First-principles data

the reaction CCHCHCO* → CHCHC* + CO* on Ir(211) / r²SCAN+rVV10//rev-vdW-DF2 (remark: not checked against measurements) / ΔE_rxn (species adsorbed separately): -1.48 eV
clean Ru(0001), reaction BuPO3H2 → O2P(OH)Bu* + H* (by O-H scission; BuPO3H2 = butylphosphonic acid), simulation cell cross-section 1.01 nm² / optB88-vdW//r²SCAN+rVV10 (remark: not checked against measurements) / reaction energy to the adsorbed products, relative to the separated reactants: -2.52 eV
organosilicate glass (SiCOH) with CH2 as a quarter of its bridges (modelled as Si32C16O48H32), reaction Si-C + NH3 → Si-NH2 + H-C of one molecule with one Si-C bond, at one 1.84 Å bond picked for a low product, with the attacked Si bonded to 3 O and 1 C, and the leaving C to 2 H and 2 Si at angles of 106°, 111° and 117° to the bond / r²SCAN on r²SCAN+rVV10 geometries (remark: the same calculation in r2SCAN+rVV10 missed its lab check on reaction energies; the glass is a bond-switching model) / energy change on reaction, starting from the free gas and the gas-free glass (negative when favoured): -0.46 eV
β2 phase of the otherwise clean GaAs(001)-(2×4) surface, reaction AsH2* + H* → AsH* + H2(g) (elimination from an adsorbed fragment; the group's H leaves with the other site's H) at a threefold atom at the trench's edge and the dimer atom that it bears (Ga-AsH2 and As-H), periodic surface cell, 2.55 nm² / r²SCAN+rVV10 (remark: not checked against measurements) / reaction energy to separated products at the most favorable site found: 0.69 eV
dissociation of adsorbed cyclo[CH(SiI3)CHCHCHCH] into adsorbed Cp and SiI3 on the Si-terminated TiSi(210) surface (lattice parameters b < c < a) / optB88-vdW//rev-vdW-DF2 (remark: not checked against measurements; an adsorbate has partly split) / ΔE_rxn (species adsorbed separately): -1.32 eV
formation of acac* and Si(CH3)2* from Si(CH3)2(OC(CH3)(CHC(CH3)(O)))* on the (0001) surface of cobalt, acac: acetylacetonate / rev-vdW-DF2 (remark: not checked against measurements) / ΔE_rxn (species adsorbed separately): 0.11 eV
clean Si(100) surface in the p(2×2) buckled-dimer reconstruction, etch step (*Si)2(*SiBr)SiBr → (*Si)2SiBr2 + *Si (Br moving from its neighbour; once the site has reacted with 1 Br2), 1.18 nm^2 surface supercell / RPBE//r²SCAN+rVV10 (remark: not checked against measurements; other bonds change too; the product isn't quite the equation's) / reaction energy: 0.37 eV
reaction H2* + Br* → HBr* + H* on Si-terminated tetragonal WSi2(112) / optB88-vdW//rev-vdW-DF2 (remark: not checked against measurements) / ΔE_rxn (species adsorbed separately): 0.82 eV
the reaction Al(acac)I* → Al(acac)* + I* on Al/Ir-terminated IrAl(110), acac: acetylacetonate / RPBE//rev-vdW-DF2 (remark: this method puts whole depositions too far uphill) / ΔE_rxn (species adsorbed separately): -1.14 eV
reaction Mo(cyclo[CCHCHCHCH])(Cp)* → Mo(Cp)* + cyclo[CCHCHCHCH]* on Si-terminated tetragonal MoSi2(112) / RPBE//rev-vdW-DF2 (remark: this method puts whole depositions too far uphill) / ΔE_rxn (species adsorbed separately): -1.11 eV
surface reaction cyclo[CH(CH3)CH2CH2CH2CH2](ads) → cyclo[C(CH3)CH2CH2CH2CH2](ads) + H(ads) on Rh(111) / optB88-vdW//rev-vdW-DF2 (remark: not checked against measurements) / ΔE_rxn (species adsorbed separately): 0.20 eV
loss of one Cl atom from adsorbed MoCl5 to the Mo(110) surface, leaving MoCl4* and Cl*, at a boron precoverage of 23.2 atoms per nm², cell cross-section 1.12 nm^2 / optB88-vdW//rev-vdW-DF2 (remark: this method puts whole depositions too far uphill; an adsorbed state may be short-lived) / ΔE_rxn (species adsorbed separately): -3.07 eV
model ruthenium native oxide, disordered RuO2 on Ru(0001), OH density 3.8 per nm², reaction OH* + BuSH → SBu* + H2O (BuSH = butanethiol), simulation cell cross-section 1.57 nm² / optB88-vdW//r²SCAN+rVV10 (remark: not checked against measurements; its electronic state is in doubt; one patch of a glass that a learned potential made; other bonds change too) / E(separated products) − E(separated reactants): -0.91 eV / energy of desorption of the volatile product: 1.05 eV
amorphous InGaZnO4 with 6.9 OH per nm², reaction MoO2Cl2 → MoO2Cl* + Cl* at a full inhibitor layer of aniline (bound by aniline + OH* → C6H6N* + H2O; 4.3 per nm²), 1.16 nm² cell / optB88-vdW//r²SCAN+rVV10 (remark: not checked against measurements; one patch of a glass that a learned potential made; the slab has a lower form) / reaction energy to the adsorbed products, relative to the separated reactants: -0.68 eV
the reaction Ru(CH3CH(CH2)CH3)Cl3* + H* → RuCl3* + CH3CH(CH3)CH3* on Al-terminated RuAl(100) / RPBE//rev-vdW-DF2 (remark: this method puts whole depositions too far uphill; a bond is so stretched that an adsorbate may be little more than its pieces) / ΔE_rxn (species adsorbed separately): -0.24 eV
methylated amorphous SiO2 with 2.8 × 10¹⁴ Si-CH3/cm² and 1.4 × 10¹⁴ OH/cm² (SiOCH model), reaction tBuCOOH → O2CtBu* + H* (by O-H scission, opening one of the surface's Si-O bonds; tBuCOOH = pivalic acid), simulation cell cross-section 1.45 nm² / HSE06-D3(BJ)//r²SCAN+rVV10 (remark: not checked against measurements; one patch of a glass that a learned potential made; the slab may have a lower form) / reaction energy to the adsorbed products, relative to the separated reactants: -0.78 eV
the reaction SiHOCH(CH2N(CH3)2)(CH3)* → SiOCH(CH2N(CH3)2)(CH3)* + H* on Ni(111) / r²SCAN+rVV10//rev-vdW-DF2 (remark: not checked against measurements) / ΔE_rxn (species adsorbed separately): -0.31 eV
bare WC(0001), ending in W, reaction MoOCl4 → MoCl4* + O*, simulation cell cross-section 0.88 nm² / rev-vdW-DF2//r²SCAN+rVV10 (remark: not checked against measurements) / reaction energy to the adsorbed products, relative to the separated reactants: -6.78 eV
reaction Sc(Me-amd)* → Sc(CH3NC(CH3)NCH2)* + H* on Sc/Si-terminated ScSi(010) (axes c < a < b), Me-amd: N,N'-dimethylacetamidinate / r²SCAN+rVV10//rev-vdW-DF2 (remark: this method puts whole depositions too far uphill; the program warned about an electronic state) / ΔE_rxn (species adsorbed separately): 0.11 eV
carbon-depositing step CNH* → NH* + C* on mixed cobalt/silicon-terminated CoSi2(110) / RPBE//rev-vdW-DF2 (remark: not checked against measurements) / ΔE_rxn (species adsorbed separately): -0.19 eV
CH2C* dissociation to CH2* + C* on β-Mo2N(001) (Mo/N termination) / RPBE//rev-vdW-DF2 (remark: not checked against measurements) / ΔE_rxn (species adsorbed separately): 0.02 eV
CH3NCH2O(ads) → CH3NCH2(ads) + O(ads) on the Cu(111) surface / optB88-vdW//rev-vdW-DF2 (remark: not checked against measurements) / ΔE_rxn (species adsorbed separately): 0.19 eV
surface reaction Al(C2H5)3Cl* → Al(C2H5)3* + Cl* on the Al-terminated γ-TiAl(110) surface / r²SCAN+rVV10//rev-vdW-DF2 (remark: this method puts whole depositions too far uphill; the slab's lower magnetic state isn't used) / ΔE_rxn (species adsorbed separately): -0.13 eV
reaction SiN(CH3)2* → N(CH3)2* + Si* on Si-terminated ZrSi2(021) (axes c < a < b) / rev-vdW-DF2 (remark: not checked against measurements) / ΔE_rxn (species adsorbed separately): -0.39 eV